The (001) surface of GeAs [C2/m] was studied in r2SCAN meta-GGA, where its surface energy equals 0.03 J/m2.

Within r2SCAN+rVV10, the NaSr4GaAs2Te3(001) surface [Cccm, orthorhombic] (remark: may be polar) is found to have a surface energy of 0.54 J/m2.

The (110) surface of CsRb3Cd4Cl12 [Im-3] was studied in r2SCAN+rVV10, where its surface energy equals 0.35 J/m2.

Within r2SCAN+D4, the Ta4Bi2P3(0001) surface [P63/mmc, hexagonal] is found to have a surface energy of 0.16 J/m2.

Within r2SCAN+rVV10, the Y2HfS5(011) surface [Pnma, orthorhombic] is found to have a surface energy of 0.86 J/m2.

the Al2TaVN4(012) surface [Pmmn, orthorhombic] was studied in r2SCAN meta-GGA, where its surface energy equals 2.60 J/m2.

the TiTaFeCoAs2(101) surface [P21/m, monoclinic] was studied in r2SCAN meta-GGA, where its surface energy equals 1.85 J/m2.

the hcp Cu(20-21) surface [P63/mmc, hexagonal] was studied in r2SCAN meta-GGA, where its surface energy equals 1.70 J/m2. In experiments on Cu (Fm-3m), the mean surface energy is 1.75 J/m² (in ultra high vacuum or helium).